- ordered MoS0.5Se1.5 [P3m1], neutral sulfur-on-molybdenum antisite (S_Mo) (next to 3 S and 3 Se), 24-atom simulation cell: PBE+D3(BJ) (remark: doubtful: the moment doesn't fit the electron count, so bands are partly filled on this k-mesh) net spin moment of the cell 0.686 μB, largest spin moment on one atom 0.064 μB
- NaInSe2 (sodium indium selenide) [R-3m], (11-20) facet, 4.0 Å thick film: LDA (remark: doubtful: it includes the strain energy of another functional's geometry) surface energy 0.4 J/m2
- HfZrO4 [Pmmn]: HSE06 computed widest gap near the Fermi level 5.831 eV, computed gap between filled and empty levels 5.831 eV
- β-AuSe, neutral selenium-on-gold antisite (Se_Au) (4-fold site), supercell of 36 atoms, under selenium-rich conditions: PET-OMAD-S (machine-learned potential) (remark: doubtful: it includes the strain energy of another functional's geometry) formation energy 0.4 eV
- AlNbAs2Br2 [Pm]: PBE+D3(BJ) shear modulus (Hill average) 10.72 GPa, Young's modulus (Hill average) 27.45 GPa
- ordered W0.5Mo0.5S0.25Se1.75 [P3m1], neutral sulfur-on-tungsten antisite (S_W) (next to 3 S and 3 Se), relative to the pure elements, supercell of 36 atoms: PET-OMat-S+D3(BJ) (machine-learned potential) formation energy 4.5 eV
- VTaC2 (vanadium tantalum carbide), (11-20) film, thickness ≈ 9 Å, indexed as {110} in the underlying cubic cell, Hf substituted for the outermost V: PBEsol density of states within about 0.2 eV of the Fermi level 0.481 states/eV per atom
- BN [P-6m2], sheet, 1 layer: SCAN electron affinity 0.8 eV [experimental value: BN (cubic, F-43m): electron affinity = -0.3 eV]
- ordered Sn1.5GeSi0.5N4 [Pm]: revPBE+D3(BJ) (remark: doubtful: it includes the strain energy of another functional's geometry) formation energy 0.0 eV/atom
- WMo3Se8 [Pmm2], neutral Mo-on-Se antisite (site 1 of 4), 24-atom cell: HSE06 computed widest gap near the Fermi level 0.885 eV, computed gap between filled and empty levels 0.885 eV, largest spin moment on one atom 2.146 μB
- Al4P3As [Amm2], neutral Al vacancy (next to 4 P), under -1.2% of biaxial strain in the (001) plane, 32-atom cell: SCAN (remark: doubtful: the moment doesn't fit the electron count, so bands are partly filled on this k-mesh) net spin moment of the cell 1.889 μB, largest spin moment on one atom 0.238 μB
- SiO2 [P6322], silver on the silicon site (Ag_Si), substituted fraction x = 1/12: LDA net spin moment of the cell 3 μB
- γ-MoNi3(100), 8.5 Å thick film: PBE computed band gap 0.0 eV
- W2MoSi6 (tungsten molybdenum silicide) [C2/m], (100) facet, 11.7 Å thick film: WC density of states within about 0.2 eV of the Fermi level 0.403 states/eV per atom
- HfZrTi2O8 [Pm]: PET-MAD-S 1.6+D3(BJ) (machine-learned potential) volume 11 Å³/atom
- Mg3H4O5 [P-3m1]: HSE06@PBE computed widest gap near the Fermi level 5.845 eV, computed gap between filled and empty levels 5.845 eV
- BeZrB (beryllium zirconium boride) [P-6m2], (11-20) facet, 5.1 Å thick film: r2SCAN mean distance to the nearest neighbour 2.071 Å, distance between the film's outermost nuclei 3.362 Å, shortest distance between two atoms 1.840 Å
- FeB (iron boride), (001) film, ~7 Å thick, outermost B replaced by Ga: LDA magnetic moment 0.5 μB/atom
- Sn4GeC3 [P-43m]: mBJ computed gap between filled and empty levels 0.000 eV
- ThCr2Si2 [I4/mmm], neutral H interstitial, 25-atom cell: r2SCAN density of states within about 0.4 eV of the Fermi level 0.481 states/eV per atom, net spin moment of the cell 0.000 μB, largest spin moment on one atom 2.716 μB
- ordered GaP0.5Sb0.5(11-20) [P3m1], 4.1 Å thick film: PBEsol electron affinity 3.9 eV
- ZrOSe(100) [P4/nmm], 5.5 Å thick film: PBE (remark: doubtful: it includes the strain energy of another functional's geometry) surface energy 0.8 J/m2
- MgZnSe2 [P3m1]: PBEsol static dielectric constant 9
- In2AlAs2Sb [Imm2]: PET-OMat-S (machine-learned potential) formation energy -0.2 eV/atom